Computed values

- cubic Zn2Ta3N (space group P4_132, No. 213), Se at the N position (Se_N), 1 in 4: DFT (LDA) calculated gap between filled and empty levels 0.000 eV
- trigonal SnSi4C (space group P3m1, No. 156), O at the C position (O_C), 1 in 4: mBEEF calculated gap between filled and empty levels 0.056 eV
- Chevrel-phase Mo3Se4, B at the Se position (B_Se) (3-fold site), 1 in 16: DFT-HSE06 calculated gap between filled and empty levels 0.000 eV
- triclinic Ga4In3As2Sb5 (space group P1, No. 1), S at the As position (S_As) (next to 3 Ga and 1 In), 1 in 4: DFT-r2SCAN calculated gap between filled and empty levels 0.000 eV
- orthorhombic IrCs2OCl5 (space group Cmcm, No. 63), F at the O position (F_O), 1 in 4: DFT-HSE06 calculated gap between filled and empty levels 1.697 eV, net spin moment of the cell 7 μB, largest spin moment on one atom 0.883 μB
- tetragonal ordered Sn0.125Ge0.875 (space group P-4m2, No. 115), Ga at the Sn position (Ga_Sn), 1 in 4: DFT-r2SCAN calculated gap between filled and empty levels 0.000 eV
- trigonal GaIn2PSb2 (space group P3m1, No. 156): r2SCAN+D3(BJ) calculated gap between filled and empty levels 0.000 eV
- Ga3AlN2P2 (space group Amm2), Hg substituting for Al, 1 in 4: DFT-HSE06 calculated gap between filled and empty levels 0.000 eV
- Ga3AlNAs3 (space group Pmm2), neutral O interstitial, 32-atom cell: DFT-PBEsol calculated gap between filled and empty levels 0.134 eV
- cubic SnTe, Li at the Sn position (Li_Sn), 1 in 16: DFT-PBEsol calculated gap between filled and empty levels 0.000 eV
- ZrFe2Si (space group Fm-3m), Bi substituting for Si, 1 in 8: r2SCAN+rVV10 (remark: doubtful: the moment doesn't fit the electron count, so bands are partly filled on this k-mesh) calculated gap between filled and empty levels 0.000 eV
- GeAl2O4 (space group Ama2), neutral Ge interstitial, 42-atom cell: DFT (LDA) calculated gap between filled and empty levels 1.417 eV
- monoclinic ordered Sn0.5Ge0.5Te (space group C2, No. 5): DFT-PBEsol calculated gap between filled and empty levels 0.000 eV
- stannite ZnCu2SiTe4, Mo at the Zn position (Mo_Zn), 1 in 4: PBE0-1/3 (remark: doubtful: the moment doesn't fit the electron count, so bands are partly filled on this k-mesh) calculated gap between filled and empty levels 0.000 eV, net spin moment of the cell 2.25 μB, largest spin moment on one atom 1.979 μB
- monoclinic Fe3NbLi4O12 (space group P2, No. 3), neutral Fe vacancy (V_Fe) (site 2 of 3), 40-atom cell: HISS (remark: not the ground state) calculated gap between filled and empty levels 0.813 eV, net spin moment of the cell 20 μB, largest spin moment on one atom 2.761 μB
- stannite-type SnZnCu2S4: TM calculated gap between filled and empty levels 0.177 eV
- tetradymite Bi2Te2S, As at the Te position (As_Te), 1 in 14: DFT (LDA) calculated gap between filled and empty levels 0.000 eV
- InGa6As5Sb2 (space group Imm2), neutral As vacancy (site 5 of 5), 28-atom cell: DFT-HSE06 calculated gap between filled and empty levels 0.000 eV
- GaAl3Sb4 (space group Pmm2), Te substituting for Sb (next to 3 Al and 1 Ga), 1 in 16: DFT-HSE06 calculated gap between filled and empty levels 0.000 eV
- hexagonal Al2SrP2 (space group P6_3/mmc, No. 194), Pb at the Al position (Pb_Al), 1 in 12: PBEsol+D3 calculated gap between filled and empty levels 0.000 eV
- trigonal ordered In0.375Ga0.625Sb (space group P3m1, No. 156), Cd at the Ga position (Cd_Ga) (site 1 of 5), 1 in 15: DFT (LDA) calculated gap between filled and empty levels 0.000 eV
- hexagonal CuKS (space group P6_3/mmc, No. 194), neutral antisite S on the Cu sublattice (S_Cu), 24-atom cell: DFT-PBEsol calculated gap between filled and empty levels 0.000 eV
- triclinic SnPbSTe (space group P-1, No. 2), neutral H at an interstitial site (H_i), 32-atom cell: rev-vdW-DF2 calculated gap between filled and empty levels 0.000 eV
- cubic InCu4Y (space group F-43m, No. 216), Pb at the In position (Pb_In), 1 in 8: DFT-HSE06 calculated gap between filled and empty levels 0.000 eV